orthorhombic La3Ag4Si4 (Immm) / r2SCAN meta-GGA / mean Bader charge (La): 1.52 e / mean Bader charge (Ag): -0.38 e / mean Bader charge (Si): -0.76 e
monoclinic Ca5CdO6 (C2/m) / r2SCAN meta-GGA / mean Bader charge (Ca): 1.53 e / mean Bader charge (Cd): 1.16 e / mean Bader charge (O): -1.47 e